With rev-vdW-DF2, we obtain for CH2CN adsorbed on Ni/Si-terminated NiSi(111) a q_Bader(ads) of -2.13 e, a ΔΦ (after minus before adsorption) at one adsorbate per 1.16 nm² of -0.20 eV and a harmonic ν_max of the adsorbate of 3106 cm-1.
With rev-vdW-DF2, we obtain for Ru(cyclo[C(CH2)CHCHCHCH])(MeCp) adsorbed on Ru(0001) a q_Bader(ads) of -0.30 e, a ΔΦ (after minus before adsorption) at one adsorbate per 1.59 nm² of -1.28 eV and a harmonic ν_max of the adsorbate of 3146 cm-1.
Calculations on MeOH adsorbed on Mo(110), with half a layer of O in threefold hollows (2×1) (coverage 0.89 per nm², intact) with r²SCAN+rVV10 yield a total Bader charge summed over the adsorbate atoms, net of nuclear charge of 0.06 e and a ΔWF on adsorption of -0.90 eV.
With r²SCAN+rVV10, we obtain for Nb(NMe2)5 adsorbed on hydroxylated α-Al2O3(0001), with 15.3 bridging OH per nm² (coverage 0.73 per nm², intact) a total Bader charge summed over the adsorbate atoms, net of nuclear charge of 0.01 e and a change in vacuum level on adsorption of -0.05 eV.
Calculations on benzaldehyde adsorbed on Si(100)-(2×1), with one Cl on each dimer atom (associative (non-dissociative) adsorption at 0.85 nm⁻²) with r²SCAN+rVV10 (remark: at best metastable, as a reacted form is lower in r2SCAN+rVV10) yield a total Bader charge summed over the adsorbate atoms, net of nuclear charge of 0.02 e and a change in vacuum level on adsorption of -0.17 eV.
With r²SCAN+rVV10, we obtain for MoOCl4 adsorbed on the amorphous SiO2 surface carrying 4.1 OH per square nanometre (associative (non-dissociative) adsorption at 0.69 nm⁻²) (remark: one small patch, and a learned potential made the glass; the surface is metastable, as it has a lower form) a total Bader charge summed over the adsorbate atoms, net of nuclear charge of -0.02 e and a change in vacuum level on adsorption of 0.29 eV.
Calculations on CCHCHCHCCHCHC_ads on rhodium (111) with rev-vdW-DF2 yield a q_Bader(ads) of -0.84 e, a ΔΦ (after minus before adsorption) at one adsorbate per 1.01 nm² of -0.94 eV and a harmonic ν_max of the adsorbate of 3073 cm-1.
Calculations on TiCl4 adsorption on fluorinated rutile-phase SnO2(110) (4.7 F_t and 4.7 F_br per nm²) (associative (non-dissociative) adsorption at 0.78 nm⁻²) with r²SCAN+rVV10 (remark: the gap nearly closes, so it's sensitive to the cell and method) yield a total Bader charge summed over the adsorbate atoms, net of nuclear charge of 0.10 e and a change in vacuum level on adsorption of 0.36 eV.
Calculations on SiHI adsorbed on the (110) facet of Mo5Si3 with Si as the terminating layer with rev-vdW-DF2 yield a q_Bader(ads) of -0.20 e, a ΔΦ (after minus before adsorption) at one adsorbate per 1.01 nm² of 0.34 eV and a harmonic ν_max of the adsorbate of 2081 cm-1.
With r²SCAN+rVV10, we obtain for C2H6 adsorbed on hydroxylated bixbyite Y2O3(111), with 3.1 bridging OH per nm² (coverage 0.52 per nm², intact) a total Bader charge summed over the adsorbate atoms, net of nuclear charge of -0.03 e and a change in vacuum level on adsorption of -0.07 eV.
With r²SCAN+rVV10, we obtain for H2O2 adsorbate on a bare m-ZrO2(-111) slab (associative (non-dissociative) adsorption at 0.75 nm⁻²) (remark: at best metastable, as a reacted form is lower in r2SCAN+rVV10) a total Bader charge summed over the adsorbate atoms, net of nuclear charge of -0.06 e and a change in vacuum level on adsorption of 0.27 eV.
Calculations on SiCl2SiCl3 adsorbed on Si-terminated Mo3Si(110) with rev-vdW-DF2 yield a q_Bader(ads) of -0.54 e, a ΔΦ (after minus before adsorption) at one adsorbate per 1.35 nm² of 0.40 eV and a harmonic ν_max of the adsorbate of 541 cm-1.
With r²SCAN+rVV10, we obtain for InEt3 adsorbed on bare Cu(111) (associative (non-dissociative) adsorption at 0.67 nm⁻²) (remark: at best metastable, as a reacted form is lower in r2SCAN+rVV10) a total Bader charge summed over the adsorbate atoms, net of nuclear charge of -0.12 e and a ΔWF on adsorption of -0.27 eV.
Calculations on CO adsorbed on OH-terminated 4H-SiC(0001), with one OH on each top Si atom (associative (non-dissociative) adsorption at 1.02 nm⁻²) with r²SCAN+rVV10 (remark: an idealized termination) yield a total Bader charge summed over the adsorbate atoms, net of nuclear charge of 0.00 e and a change in vacuum level on adsorption of -0.01 eV.
With r²SCAN+rVV10, we obtain for CO2 adsorbed on fluorinated monoclinic HfO2(001), with 7.6 bridging F per nm² (coverage 0.95 per nm², intact) (remark: one of several forms of this termination; the surface is metastable, as it has a lower form) a total Bader charge summed over the adsorbate atoms, net of nuclear charge of 0.02 e and a change in vacuum level on adsorption of -0.34 eV.
Calculations on BCl3 on the (0001) surface of θ-TaN with a full NH layer in the positions of the next N (associative (non-dissociative) adsorption at 1.12 nm⁻²) with r²SCAN+rVV10 (remark: an idealized termination; a bond of the surface opens) yield a total Bader charge summed over the adsorbate atoms, net of nuclear charge of 0.00 e and a ΔWF on adsorption of 2.38 eV.